DFT results

GdSiO (space group C2/m), uniaxial strain ε = +2% along [11-20] / MACE-MPA-0 (machine-learned potential) / ω_max(Γ) of the simulation cell: 465.9 cm^-1 / elastic strain energy: 3.358 meV per atom / axial stress under uniaxial loading (tensile positive): 3.002 GPa